amorphous TiO2 with 4.1 OH/nm², bis(ethylcyclopentadienyl)ruthenium adsorbed on a full inhibitor layer of acetylacetone (enol) (bound by Hacac + OH* → C5H7O2* + H2O; 2.0 per nm²), less one molecule per cell,, 1.46 nm² of surface per supercell
functional: transition-state theory on r2SCAN+rVV10
remark: not checked against measurements; one patch of a glass that a learned potential made; with estimated vibrations
Arrhenius E_a for molecular desorption at 250 °C: 0.86 eV
log10 of the prefactor of molecular desorption in s⁻¹ at 250 °C: 18.2
log10 k_des (k_des in s⁻¹) for desorption of the intact molecule at 150 °C: 7.9
log10 k_des (k_des in s⁻¹) for desorption of the intact molecule at 250 °C: 9.9
log10 k_des (k_des in s⁻¹) for desorption of the intact molecule at 350 °C: 11.2

O at the Σ3 (111)[1-10] symmetric tilt grain boundary of bcc Mo, 1 solute atom per 0.69 nm²
functional: PBEsol
remark: the same calculation in r2SCAN missed its lab check
solute binding energy at the most stable site relative to an interstitial site in bulk Mo, negative if bound: -2.56 eV